Relaxed structures from a DFT study of Cl on N's site beside a vacancy of N in free-standing monolayer h-BN

They can include metastable forms and reference structures, such as a clean host or a free molecule. Learned potentials proposed many of the starting structures, and made any amorphous part.

A slab (B81ClN79, charge +2, net moment 1 μB), relaxed in HSE06:
161
Lattice="22.4557 0 0 -11.2278 19.4472 0 0 0 16" pbc="T T F"
B 16.185 2.187 7.036
N 13.69 3.611 7.034
N 16.159 3.621 6.971
N 18.599 3.64 6.991
B 14.912 4.345 6.992
B 17.357 4.37 6.962
N 14.933 5.781 6.994
N 17.417 5.788 6.98
B 13.686 6.503 7.042
B 16.165 6.513 6.999
N 16.192 7.94 7.046
B 14.98 0.013 7.13
N 12.473 1.442 7.121
N 14.965 1.454 7.07
N 17.465 1.477 7.1
B 13.705 2.171 7.069
B 18.657 2.221 7.107
N 11.212 3.604 7.124
B 12.445 4.334 7.072
B 19.793 4.341 7.111
N -2.533 5.727 7.12
N 12.449 5.774 7.07
B 11.206 6.496 7.118
B 18.662 6.49 7.052
N -3.76 7.911 7.089
N 11.21 7.936 7.134
N 13.7 7.939 7.074
B 17.443 8.648 7.085
B 12.454 8.659 7.12
B 14.943 8.661 7.081
N -4.995 10.079 7.137
N 14.958 10.095 7.134
B 12.485 0.001 7.161
B 17.485 0.039 7.184
N 9.986 1.436 7.216
B 11.224 2.163 7.15
N 8.729 3.599 7.228
B 9.97 4.328 7.167
N 7.477 5.76 7.241
N 9.965 5.768 7.157
B -1.274 6.428 7.208
B 8.723 6.49 7.195
N -1.257 7.856 7.195
N 6.229 7.919 7.239
N 8.72 7.93 7.193
B -2.505 8.617 7.15
B -0.008 8.601 7.229
B 4.985 8.637 7.246
B 7.478 8.65 7.215
B 9.966 8.656 7.171
N -0.001 10.038 7.216
N 2.49 10.049 7.234
N -2.493 10.05 7.175
N 4.987 10.076 7.229
N 7.479 10.092 7.215
N 9.97 10.098 7.19
N 12.462 10.099 7.159
B -3.741 10.788 7.176
B -1.244 10.777 7.203
B 1.248 10.778 7.222
B 3.741 10.793 7.226
B 6.235 10.81 7.222
B 8.726 10.817 7.211
B 11.217 10.817 7.192
B 13.711 10.814 7.17
B 16.211 10.804 7.161
N -6.234 12.24 7.222
N -3.733 12.225 7.222
N -1.237 12.217 7.221
N 1.257 12.221 7.217
N 3.751 12.238 7.218
N 6.244 12.256 7.224
N 8.733 12.264 7.229
N 11.224 12.262 7.232
N 13.72 12.254 7.227
B -2.483 12.945 7.239
B 0.012 12.946 7.223
B 2.505 12.956 7.215
B 4.999 12.975 7.221
B 7.489 12.983 7.235
B 9.98 12.98 7.25
N 0.018 14.389 7.233
N 2.515 14.402 7.213
N 5.014 14.427 7.223
B 1.265 15.118 7.219
B 3.76 15.134 7.213
B 6.259 15.159 7.242
N 1.27 16.563 7.212
N 3.772 16.582 7.202
N 6.282 16.622 7.25
B 0.019 17.279 7.232
B 2.513 17.29 7.19
B 5.014 17.31 7.209
N 0.016 18.722 7.212
N 2.515 18.734 7.158
N 5.025 18.758 7.172
B -1.231 19.441 7.245
N 7.502 1.431 7.34
N 20.05 1.683 7.294
B 8.746 2.158 7.258
B -1.597 2.869 7.33
N 6.244 3.592 7.349
B 7.491 4.322 7.268
N -0.05 5.618 7.324
N 4.984 5.747 7.321
B 1.225 6.416 7.331
B 3.743 6.466 7.32
B 6.237 6.481 7.264
N 1.226 7.851 7.273
N 3.732 7.897 7.271
B 2.483 8.608 7.26
B -7.48 12.958 7.258
B -4.98 12.95 7.251
B 12.474 12.971 7.259
N -7.473 14.399 7.334
N -4.975 14.391 7.314
N -2.478 14.386 7.275
N 7.502 14.437 7.252
N 9.988 14.433 7.295
N 12.481 14.418 7.331
B -3.722 15.107 7.318
B -1.229 15.11 7.261
B 8.745 15.152 7.29
N -1.227 16.554 7.272
N 8.76 16.619 7.334
B -2.472 17.273 7.316
B 7.523 17.355 7.297
N -2.476 18.716 7.312
N 7.565 18.841 7.29
B 20.024 0.142 7.413
B 6.271 2.154 7.396
B 5.011 4.315 7.388
N 2.48 5.718 7.377
B -8.716 15.109 7.382
B -6.218 15.107 7.365
B 11.237 15.132 7.358
N -6.215 16.551 7.45
N -3.721 16.55 7.359
B -4.96 17.267 7.427
B -3.715 19.436 7.368
N 5.024 1.424 7.516
N 3.756 3.579 7.516
B 0.005 4.204 7.48
B 2.531 4.308 7.519
N -8.707 16.555 7.499
N 11.243 16.591 7.47
B -7.449 17.258 7.541
B 9.997 17.305 7.457
N -4.964 18.712 7.454
B -6.191 19.427 7.549
B 3.814 2.149 7.615
B -9.943 17.246 7.582
N 10.008 18.798 7.628
N 1.254 3.551 7.715
N -7.449 18.706 7.658
N -9.929 18.694 7.844
B -8.66 19.405 7.833
N 2.568 1.414 7.876
B 11.268 19.254 7.999
B 1.459 2.211 8.07
Cl 0.059 1.414 9.038

A slab (B81ClN79, net moment 1 μB), relaxed in HSE06:
161
Lattice="22.4557 0 0 -11.2278 19.4472 0 0 0 16" pbc="T T F"
N 14.968 1.457 6.738
B 13.715 2.171 6.719
B 16.207 2.187 6.718
N 13.692 3.614 6.683
N 16.17 3.627 6.662
B 12.447 4.334 6.718
B 14.928 4.343 6.675
B 17.392 4.363 6.741
N 12.443 5.777 6.736
N 14.932 5.785 6.708
B 13.687 6.503 6.742
B 12.494 0.001 6.817
B 14.996 0.018 6.835
N 9.984 1.435 6.805
N 12.475 1.443 6.758
N 17.464 1.484 6.798
B 8.735 2.154 6.827
B 11.225 2.162 6.767
N 8.716 3.597 6.826
N 11.207 3.606 6.75
N 18.623 3.654 6.811
B 9.958 4.325 6.795
N 9.952 5.769 6.815
N 17.416 5.79 6.825
B 11.197 6.497 6.795
B 16.174 6.507 6.786
N 11.199 7.94 6.84
N 13.693 7.944 6.797
N 16.189 7.941 6.848
B 12.447 8.664 6.843
B 14.943 8.661 6.842
N 0.022 18.72 6.847
B -1.227 19.439 6.836
B 17.51 0.058 6.929
N 5.006 1.412 6.905
N 7.495 1.426 6.856
B 3.748 2.115 6.93
B 6.244 2.141 6.881
B 18.689 2.223 6.891
N 3.707 3.546 6.938
N 6.217 3.582 6.89
B 4.957 4.285 6.931
B 7.463 4.311 6.871
N 7.456 5.754 6.899
B 8.703 6.485 6.878
N 8.706 7.93 6.921
B 17.446 8.639 6.931
B 9.953 8.66 6.905
N 12.454 10.106 6.898
N 14.953 10.098 6.892
B 13.706 10.823 6.913
B 16.211 10.803 6.931
B -3.716 15.102 6.949
N -3.71 16.543 6.921
N -1.218 16.549 6.919
N 1.277 16.561 6.943
B -4.954 17.263 6.923
B -2.465 17.269 6.9
B 0.028 17.277 6.902
B 2.525 17.294 6.932
N -4.951 18.703 6.901
N -2.468 18.711 6.865
N 2.52 18.735 6.857
N 5.03 18.766 6.92
B -6.192 19.421 6.918
B -3.713 19.431 6.872
N 2.52 1.377 6.958
B 1.181 1.892 7.001
N 1.147 3.387 6.994
B 2.418 4.19 6.986
N 2.431 5.648 7.036
N 4.952 5.724 6.968
B 3.688 6.411 7.024
B 6.202 6.463 6.956
B 18.67 6.471 6.991
N -3.766 7.907 7.001
N 6.209 7.907 7
B 7.458 8.646 6.984
N -4.997 10.077 6.954
N 7.47 10.093 7.028
N 9.961 10.105 6.957
B -3.739 10.78 7.001
B 8.717 10.83 7.014
B 11.209 10.832 6.95
N -6.234 12.24 6.952
N -3.73 12.221 6.99
N -1.233 12.211 7.041
N 11.218 12.277 6.997
N 13.715 12.262 6.955
B -4.976 12.946 6.966
B -2.478 12.938 7.002
B 0.016 12.939 7.043
B -7.482 12.966 6.96
B 9.978 13.011 7.044
B 12.47 12.993 6.991
N -7.471 14.403 6.976
N -4.966 14.384 6.958
N -2.47 14.38 6.97
N 0.025 14.385 7.002
N 2.521 14.401 7.044
N 12.478 14.437 7.022
B -8.716 15.132 7.004
B -6.212 15.105 6.962
B -1.221 15.106 6.964
B 1.272 15.117 6.997
B 3.769 15.142 7.044
N -6.2 16.541 6.951
N -8.702 16.568 7.011
N 3.779 16.587 6.995
B -9.942 17.308 7.044
B -7.443 17.258 6.973
B 5.03 17.327 6.998
N -9.914 18.74 7.033
N -7.423 18.69 6.956
B -8.652 19.398 6.981
B 0.189 0.193 7.06
B 20.068 0.226 7.122
N 20.003 1.69 7.137
B -0.074 4.131 7.114
N -0.072 5.596 7.14
B 1.186 6.364 7.102
N -1.268 7.849 7.132
N 1.212 7.827 7.12
N 3.707 7.863 7.065
B -2.507 8.602 7.071
B -0.019 8.577 7.125
B 2.461 8.579 7.101
B 4.958 8.614 7.051
N -2.495 10.046 7.054
N -0.004 10.029 7.106
N 2.484 10.035 7.11
N 4.977 10.065 7.082
B -1.244 10.765 7.072
B 1.244 10.765 7.102
B 3.732 10.783 7.1
B 6.225 10.812 7.07
N 1.259 12.215 7.079
N 3.753 12.235 7.099
N 6.246 12.265 7.093
N 8.731 12.279 7.054
B 2.507 12.954 7.077
B 5.001 12.983 7.096
B 7.493 13.012 7.087
N 5.022 14.436 7.085
N 7.517 14.469 7.103
N 9.992 14.463 7.076
B 6.272 15.188 7.088
B 8.765 15.219 7.101
B 11.239 15.183 7.06
N 6.295 16.642 7.065
N 11.253 16.636 7.078
N 8.797 16.687 7.112
B 7.549 17.407 7.081
B 10.049 17.445 7.105
N 7.577 18.866 7.054
N 10.11 18.944 7.113
B 19.831 4.295 7.159
N -2.553 5.72 7.153
B -1.289 6.399 7.162
B -1.604 2.904 7.593
Cl -1.058 2.828 9.338

A slab (B81ClN79, charge -1), relaxed in r2SCAN+rVV10:
161
Lattice="22.4948 0 0 -11.2474 19.4811 0 0 0 16" pbc="T T F"
N 2.55 1.369 6.703
N 5.032 1.406 6.66
N 7.517 1.422 6.682
N 10.003 1.433 6.729
B 3.768 2.113 6.678
B 6.263 2.14 6.668
B 8.754 2.154 6.702
N 3.735 3.546 6.691
N 6.239 3.584 6.676
N 8.733 3.601 6.702
B 4.972 4.287 6.701
B 7.478 4.317 6.7
B 9.974 4.333 6.735
N 4.962 5.731 6.747
N 7.469 5.764 6.729
N -7.423 18.714 6.72
N -4.95 18.727 6.712
N -2.467 18.737 6.748
B -8.655 19.43 6.741
B -6.194 19.449 6.692
B -3.714 19.459 6.711
B 12.515 -0.001 6.809
N 12.491 1.444 6.786
B 1.204 1.901 6.788
B 11.243 2.165 6.754
B 13.734 2.176 6.823
N 1.199 3.383 6.785
N 11.221 3.612 6.754
N 13.7 3.622 6.832
B 2.433 4.183 6.765
B 12.46 4.343 6.802
N 2.438 5.649 6.834
N 9.966 5.78 6.756
N 12.456 5.79 6.825
B 3.685 6.412 6.815
B 6.208 6.472 6.759
B 8.714 6.498 6.758
B 11.211 6.511 6.802
N 6.217 7.921 6.805
N 8.717 7.947 6.793
N 11.213 7.958 6.83
B 7.465 8.663 6.817
B 9.966 8.68 6.824
N -8.711 16.597 6.833
N -6.204 16.563 6.796
N -3.711 16.565 6.809
N -1.218 16.571 6.843
B -7.449 17.285 6.782
B -4.957 17.287 6.77
B -2.466 17.292 6.799
B 0.029 17.302 6.84
N 0.022 18.748 6.797
N -9.919 18.775 6.816
N 2.52 18.766 6.849
B -1.226 19.468 6.756
B 15.019 0.021 6.87
B 17.543 0.072 6.949
B 0.203 0.218 6.872
N 14.983 1.462 6.858
B 16.227 2.198 6.924
B 14.936 4.354 6.914
B 13.702 6.517 6.899
N 3.71 7.872 6.87
N 13.708 7.962 6.919
B 2.454 8.577 6.943
B 4.958 8.624 6.857
B 12.464 8.684 6.88
N 4.982 10.082 6.896
N 7.479 10.114 6.856
N 9.974 10.129 6.855
N 12.471 10.129 6.895
B 3.731 10.795 6.939
B 6.23 10.833 6.891
B 13.727 10.846 6.926
B 8.728 10.855 6.869
B 11.225 10.857 6.881
N 6.254 12.289 6.92
N 8.744 12.308 6.898
N 11.235 12.305 6.897
N 13.737 12.288 6.917
B -7.494 12.99 6.918
B -4.982 12.964 6.946
B 5.006 13.007 6.941
B 7.504 13.043 6.92
B 9.993 13.045 6.905
B 12.49 13.024 6.904
N -7.481 14.428 6.882
N -4.972 14.404 6.89
N -2.472 14.399 6.913
N 0.025 14.403 6.933
N 2.524 14.422 6.944
N 5.03 14.462 6.948
N 7.53 14.502 6.941
N 10.01 14.498 6.922
N 12.501 14.469 6.897
B -6.219 15.128 6.857
B -3.719 15.122 6.871
B -1.222 15.125 6.897
B 1.274 15.138 6.92
B -8.729 15.163 6.872
B 3.775 15.168 6.938
B 6.283 15.224 6.948
B 11.259 15.224 6.91
B 8.781 15.263 6.941
N 1.278 16.585 6.881
N 3.784 16.614 6.918
N 11.276 16.675 6.906
B -9.954 17.349 6.854
B 2.529 17.322 6.883
B 5.039 17.363 6.927
B 10.073 17.502 6.94
N 5.034 18.802 6.91
B 20.12 0.282 7.033
N 17.481 1.499 6.96
N 16.163 3.638 6.961
B -0.086 4.029 7.009
N 14.94 5.799 6.957
B 1.168 6.339 6.961
N 1.209 7.823 6.993
B 14.963 8.679 6.981
N -0.006 10.033 7.038
N 2.484 10.043 6.964
N -5.01 10.095 7.047
N 14.974 10.12 6.967
B -3.744 10.79 7.044
B -1.246 10.77 7.045
B 1.241 10.77 6.997
B 16.239 10.821 6.991
N -3.735 12.237 6.988
N -1.235 12.224 6.999
N 1.26 12.228 6.982
N -6.245 12.262 6.952
N 3.757 12.253 6.952
B -2.48 12.952 6.969
B 0.015 12.953 6.973
B 2.508 12.97 6.962
N 6.307 16.677 6.951
N 8.816 16.729 6.957
B 7.568 17.46 6.965
N 7.594 18.913 6.984
N 10.14 18.996 6.952
N 20.056 1.722 7.134
B 18.722 2.246 7.107
B 17.385 4.372 7.124
N -0.071 5.567 7.058
B 16.189 6.521 7.067
N -1.271 7.841 7.147
N 16.204 7.961 7.057
B -2.509 8.598 7.148
B -0.026 8.567 7.061
B 17.473 8.651 7.097
N -2.499 10.055 7.085
N 18.584 3.667 7.238
N 17.416 5.807 7.184
B -1.292 6.361 7.219
N -3.781 7.922 7.178
B 18.696 6.476 7.264
N -2.575 5.73 7.397
B -1.483 3.089 7.55
B 19.843 4.275 7.495
Cl -0.803 2.772 9.34

A slab (B81ClN79, charge -1), relaxed in HSE06:
161
Lattice="22.4557 0 0 -11.2278 19.4472 0 0 0 16" pbc="T T F"
N 5.023 1.404 6.625
N 7.505 1.42 6.639
B 6.252 2.137 6.633
N 6.228 3.578 6.647
N 2.546 1.368 6.682
N 9.987 1.431 6.685
B 3.762 2.11 6.654
B 8.739 2.151 6.66
B 11.225 2.161 6.715
N 3.728 3.54 6.676
N 8.719 3.595 6.665
N 11.202 3.606 6.715
B 4.963 4.281 6.682
B 7.466 4.311 6.669
B 9.957 4.326 6.698
N 4.954 5.722 6.733
N 7.456 5.755 6.703
N 9.948 5.771 6.721
B 6.198 6.462 6.74
B 8.699 6.488 6.728
N -6.192 16.535 6.748
B -7.435 17.256 6.74
B -4.948 17.257 6.72
B -2.46 17.262 6.749
N -7.409 18.682 6.681
N -4.94 18.695 6.665
N -2.462 18.704 6.699
B -8.64 19.397 6.712
B -6.183 19.415 6.651
B -3.706 19.425 6.664
B -1.223 19.434 6.711
B 12.495 -0.001 6.774
N 12.471 1.442 6.751
N 14.958 1.46 6.842
B 1.205 1.898 6.783
B 13.711 2.173 6.797
N 1.197 3.375 6.791
N 13.676 3.616 6.805
B 2.428 4.176 6.761
B 12.439 4.336 6.768
N 2.435 5.639 6.832
N 12.434 5.781 6.791
B 3.679 6.4 6.808
B 11.192 6.5 6.768
N 6.206 7.908 6.788
N 8.702 7.934 6.766
N 11.194 7.945 6.796
B 4.949 8.61 6.844
B 7.452 8.649 6.795
B 9.948 8.666 6.794
B 12.442 8.669 6.845
N 7.467 10.098 6.835
N 9.957 10.112 6.825
B 8.713 10.837 6.844
B 11.206 10.84 6.848
N -7.468 14.403 6.837
N -4.962 14.379 6.84
B -8.713 15.137 6.832
B -6.207 15.102 6.809
B -3.711 15.096 6.821
N -3.703 16.536 6.757
N -1.215 16.542 6.796
N -8.695 16.568 6.795
N 1.278 16.556 6.845
B -9.936 17.318 6.826
B 0.03 17.272 6.798
N -9.901 18.743 6.793
N 0.024 18.715 6.754
N 2.518 18.733 6.821
B 14.995 0.021 6.852
B 17.514 0.073 6.949
B 0.205 0.216 6.862
B 16.199 2.194 6.921
B 14.909 4.347 6.896
N 14.914 5.79 6.933
B 13.678 6.507 6.868
N 3.704 7.858 6.861
N 13.684 7.949 6.886
B 2.45 8.562 6.934
B 14.937 8.665 6.947
N 4.974 10.064 6.883
N 12.45 10.113 6.858
N 14.948 10.104 6.929
B 3.725 10.776 6.925
B 6.22 10.815 6.874
B 13.704 10.828 6.888
N -6.234 12.241 6.909
N -3.728 12.215 6.947
N 3.751 12.232 6.935
N 6.244 12.269 6.903
N 8.729 12.288 6.875
N 11.216 12.285 6.865
N 13.714 12.268 6.877
B -4.973 12.941 6.901
B -2.475 12.93 6.928
B 0.016 12.93 6.941
B 2.505 12.948 6.94
B -7.48 12.967 6.875
B 4.999 12.985 6.925
B 7.491 13.022 6.901
B 9.976 13.024 6.879
B 12.469 13.002 6.868
N -2.466 14.373 6.866
N 0.026 14.378 6.895
N 2.521 14.397 6.919
N 5.023 14.438 6.931
N 12.479 14.444 6.863
N 7.518 14.478 6.925
N 9.993 14.474 6.898
B -1.219 15.098 6.853
B 1.273 15.112 6.888
B 3.77 15.142 6.918
B 6.274 15.199 6.934
B 8.767 15.238 6.923
B 11.24 15.199 6.882
N 3.779 16.586 6.897
N 11.257 16.648 6.882
N 6.298 16.65 6.94
N 8.802 16.702 6.944
B 2.526 17.293 6.854
B 5.032 17.334 6.913
B 10.056 17.475 6.926
N 5.028 18.77 6.899
N 10.124 18.965 6.944
B 20.087 0.284 7.037
N 17.452 1.497 6.968
N 16.134 3.632 6.957
B -0.083 4.02 7.027
B 1.166 6.327 6.96
B 16.16 6.511 7.045
N 1.208 7.809 6.987
N 16.176 7.948 7.027
B -0.025 8.551 7.048
N -0.005 10.015 7.019
N 2.48 10.026 6.951
N -5 10.078 7.012
B -3.736 10.771 7.009
B -1.243 10.752 7.017
B 1.239 10.751 6.979
B 16.211 10.802 6.952
N -1.232 12.203 6.965
N 1.259 12.207 6.958
B 7.557 17.432 6.957
N 7.584 18.883 6.982
B 18.69 2.243 7.122
B 17.352 4.366 7.124
N -0.069 5.556 7.062
N -1.268 7.827 7.133
B -2.503 8.583 7.126
B 17.443 8.637 7.069
N -2.494 10.037 7.056
N 20.023 1.723 7.151
N 17.385 5.799 7.17
B -1.288 6.35 7.212
B 18.663 6.466 7.248
N -3.775 7.909 7.155
N 18.548 3.662 7.251
N -2.572 5.721 7.384
B 19.805 4.272 7.491
B -1.485 3.082 7.567
Cl -0.852 2.801 9.375

A slab (B81ClN79, charge -2, net moment 1 μB), relaxed in r2SCAN+rVV10:
161
Lattice="22.4948 0 0 -11.2474 19.4811 0 0 0 16" pbc="T T F"
N 2.547 1.371 6.708
N 5.028 1.408 6.657
N 7.514 1.424 6.67
N 10 1.435 6.707
B 3.765 2.115 6.68
B 6.26 2.142 6.662
B 8.751 2.156 6.686
B 11.24 2.167 6.727
N 3.732 3.547 6.694
N 6.236 3.586 6.673
N 8.73 3.603 6.689
N 11.218 3.613 6.727
B 4.969 4.289 6.703
B 7.476 4.319 6.694
B 9.971 4.335 6.717
N 7.466 5.766 6.726
N 9.962 5.782 6.741
N -7.426 18.716 6.718
N -4.953 18.729 6.702
N -2.47 18.738 6.73
B -8.658 19.431 6.743
B -6.197 19.45 6.687
B -3.717 19.461 6.697
B -1.229 19.47 6.734
B 12.512 0.001 6.781
B 15.017 0.023 6.842
N 12.489 1.446 6.754
N 14.981 1.464 6.821
B 1.201 1.902 6.794
B 13.731 2.178 6.786
N 1.196 3.384 6.792
N 13.697 3.624 6.792
B 2.43 4.185 6.771
B 12.457 4.345 6.769
N 2.435 5.651 6.838
N 4.959 5.733 6.75
N 12.453 5.792 6.795
B 3.682 6.414 6.819
B 6.206 6.474 6.76
B 8.711 6.5 6.75
B 11.208 6.513 6.781
N 6.214 7.923 6.808
N 8.714 7.948 6.789
N 11.21 7.96 6.814
B 7.462 8.664 6.817
B 9.962 8.681 6.816
N 9.971 10.13 6.85
B -6.222 15.13 6.845
N -8.714 16.598 6.83
N -6.207 16.565 6.787
N -3.714 16.566 6.793
N -1.221 16.573 6.824
B -7.452 17.287 6.777
B -4.96 17.288 6.758
B -2.468 17.294 6.781
B 0.026 17.304 6.818
N 0.02 18.749 6.773
N -9.922 18.777 6.819
N 2.518 18.768 6.822
B 17.54 0.073 6.929
B 0.201 0.219 6.874
N 17.479 1.5 6.931
B 16.224 2.2 6.887
N 16.161 3.64 6.917
B 14.933 4.356 6.872
N 14.937 5.801 6.916
B 13.699 6.519 6.866
N 3.707 7.873 6.873
N 13.705 7.964 6.893
B 2.451 8.579 6.943
B 4.955 8.626 6.859
B 12.46 8.685 6.861
N 4.979 10.083 6.898
N 7.476 10.116 6.857
N 12.468 10.131 6.881
N 14.971 10.122 6.948
B 3.729 10.796 6.937
B 6.228 10.834 6.892
B 13.724 10.847 6.912
B 8.725 10.856 6.868
B 11.222 10.859 6.874
N -6.248 12.264 6.937
N 3.754 12.255 6.948
N 6.251 12.291 6.92
N 8.741 12.309 6.898
N 11.232 12.307 6.892
N 13.734 12.29 6.906
B -7.497 12.991 6.906
B -4.986 12.966 6.93
B 5.003 13.008 6.938
B 7.501 13.044 6.919
B 9.99 13.046 6.904
B 12.487 13.025 6.898
N -7.484 14.43 6.872
N -4.975 14.406 6.875
N -2.475 14.401 6.896
N 0.022 14.405 6.917
N 2.521 14.424 6.933
N 5.027 14.464 6.941
N 7.527 14.503 6.939
N 10.007 14.5 6.921
N 12.498 14.47 6.893
B -3.722 15.124 6.855
B -1.225 15.127 6.88
B 1.271 15.14 6.905
B -8.732 15.164 6.866
B 3.772 15.17 6.927
B 6.28 15.225 6.943
B 11.256 15.225 6.908
B 8.778 15.264 6.94
N 1.276 16.587 6.861
N 3.781 16.616 6.902
N 6.304 16.679 6.942
N 11.274 16.677 6.906
B -9.957 17.35 6.854
B 2.526 17.324 6.862
B 5.036 17.365 6.912
B 10.07 17.503 6.94
N 5.032 18.803 6.888
B 20.117 0.283 7.026
B -0.09 4.03 7.011
B 1.165 6.341 6.962
B 16.186 6.523 7.031
N 1.206 7.825 6.992
N 16.201 7.962 7.027
B 14.959 8.681 6.956
N -0.009 10.035 7.031
N 2.481 10.045 6.962
N -5.013 10.097 7.027
B -3.747 10.792 7.028
B -1.249 10.773 7.033
B 1.238 10.772 6.991
B 16.235 10.823 6.973
N -3.738 12.239 6.973
N -1.238 12.226 6.986
N 1.257 12.23 6.973
B -2.483 12.954 6.954
B 0.012 12.955 6.961
B 2.505 12.972 6.953
N 8.813 16.73 6.955
B 7.565 17.461 6.958
N 7.591 18.914 6.973
N 10.137 18.997 6.951
N 20.052 1.723 7.125
B 18.72 2.248 7.084
B 17.382 4.375 7.085
N -0.074 5.569 7.057
N 17.413 5.809 7.146
N -1.275 7.843 7.138
B -2.512 8.601 7.133
B -0.029 8.569 7.055
B 17.47 8.654 7.074
N -2.503 10.057 7.071
N 18.581 3.67 7.206
B -1.296 6.363 7.211
B 18.692 6.478 7.238
N -3.785 7.924 7.156
N -2.58 5.732 7.381
B -1.491 3.092 7.543
B 19.837 4.278 7.477
Cl -0.823 2.791 9.343

A slab (B81ClN79, charge +2, net moment 1 μB), relaxed in HSE06:
161
Lattice="22.4557 0 0 -11.2278 19.4472 0 0 0 16" pbc="T T F"
B 16.204 2.181 6.746
N 16.199 3.621 6.743
B 12.487 0.001 6.821
B 14.988 0.014 6.818
N 2.483 1.389 6.842
N 4.982 1.421 6.824
N 7.481 1.432 6.823
N 9.978 1.438 6.813
N 12.474 1.445 6.789
N 14.97 1.455 6.762
N 17.464 1.47 6.779
B 3.725 2.122 6.829
B 6.229 2.146 6.822
B 8.726 2.155 6.816
B 11.221 2.164 6.797
B 13.717 2.171 6.765
N 3.685 3.556 6.837
N 6.206 3.586 6.826
N 8.713 3.598 6.817
N 11.212 3.605 6.795
N 13.707 3.611 6.762
N 18.687 3.635 6.814
B 4.951 4.292 6.843
B 7.459 4.314 6.831
B 9.962 4.323 6.815
B 12.455 4.328 6.789
B 14.945 4.338 6.767
B 17.425 4.354 6.797
N 9.957 5.765 6.837
N 12.454 5.771 6.818
N 14.95 5.776 6.813
B 11.204 6.491 6.844
B 13.7 6.495 6.836
N 0.015 18.725 6.845
N 2.515 18.735 6.838
B -6.21 19.427 6.846
B -3.728 19.439 6.843
B -1.234 19.444 6.836
B 17.499 0.034 6.88
B 0.161 0.163 6.945
B 1.146 1.883 6.883
B 18.677 2.196 6.853
N 1.096 3.405 6.891
B 2.418 4.218 6.878
N 2.434 5.671 6.929
N 4.952 5.73 6.873
N 7.458 5.753 6.853
N 17.443 5.776 6.874
B 3.701 6.43 6.916
B 6.209 6.466 6.878
B 8.708 6.48 6.86
B 16.19 6.498 6.865
N 3.714 7.877 6.949
N 6.215 7.909 6.91
N 8.712 7.925 6.891
N 11.208 7.931 6.88
N 13.704 7.933 6.883
N 16.202 7.931 6.919
B 4.968 8.621 6.94
B 7.464 8.644 6.914
B 9.962 8.652 6.901
B 12.456 8.653 6.899
B 14.952 8.653 6.917
N 7.475 10.088 6.942
N 9.967 10.096 6.933
N 12.462 10.096 6.933
B 8.722 10.818 6.949
B 11.214 10.821 6.945
B -6.22 15.108 6.945
B -3.726 15.112 6.942
B -1.228 15.115 6.942
B 1.266 15.121 6.942
N -6.212 16.547 6.914
N -8.712 16.564 6.937
N -3.721 16.552 6.908
N -1.227 16.557 6.905
N 1.269 16.566 6.904
N 3.772 16.582 6.92
B -9.952 17.295 6.947
B -7.457 17.261 6.905
B -4.966 17.27 6.892
B -2.476 17.275 6.889
B 0.018 17.284 6.884
B 2.52 17.294 6.887
B 5.021 17.312 6.92
N -9.933 18.733 6.917
N -7.444 18.697 6.866
N -4.968 18.712 6.857
N -2.479 18.718 6.855
N 5.022 18.754 6.87
B -8.674 19.399 6.87
B 0.025 4.291 7.013
B 19.921 4.298 7.023
B 1.225 6.43 7.006
B 18.69 6.472 6.975
N -3.75 7.905 7.002
N 1.227 7.868 7.023
B -2.505 8.624 7.039
B -0.008 8.613 7.047
B 2.48 8.609 6.99
B 17.455 8.639 6.97
N -4.992 10.075 6.988
N -2.494 10.062 7.031
N 0.001 10.052 7.035
N 2.491 10.055 6.997
N 4.982 10.07 6.962
N 14.961 10.09 6.95
B -3.741 10.791 7.007
B -1.243 10.784 7.028
B 1.25 10.782 7.012
B 3.739 10.794 6.981
B 6.232 10.809 6.96
B 13.714 10.814 6.951
B 16.214 10.799 6.973
N -6.234 12.239 6.977
N -3.733 12.229 6.995
N -1.236 12.225 7.006
N 1.259 12.228 6.997
N 3.753 12.241 6.982
N 6.246 12.26 6.974
N 8.733 12.267 6.971
N 11.222 12.264 6.966
N 13.719 12.254 6.967
B -2.483 12.947 6.989
B -7.483 12.963 6.969
B -4.979 12.952 6.978
B 0.012 12.952 6.989
B 2.508 12.961 6.98
B 5.001 12.977 6.976
B 7.493 12.999 6.978
B 9.982 12.995 6.976
B 12.472 12.98 6.97
N -7.475 14.401 6.96
N -4.973 14.39 6.958
N -2.477 14.391 6.96
N 0.019 14.394 6.96
N 2.516 14.406 6.959
N 5.016 14.428 6.97
N 9.991 14.445 6.99
N 12.478 14.425 6.974
N 7.512 14.452 6.988
B -8.718 15.126 6.959
B 3.763 15.139 6.951
B 6.267 15.168 6.974
B 8.761 15.191 6.995
B 11.236 15.164 6.983
N 6.283 16.619 6.962
N 11.247 16.616 6.982
N 8.787 16.657 7.005
B 7.534 17.363 6.983
B 10.041 17.404 7.001
N 7.556 18.82 6.98
N 10.09 18.904 7.015
B 20.036 0.129 7.059
N 19.969 1.598 7.111
N -2.508 5.717 7.054
N -0.05 5.679 7.059
B -1.28 6.457 7.074
N -1.259 7.883 7.066
B 20.752 2.664 7.657
Cl -0.994 2.612 9.257
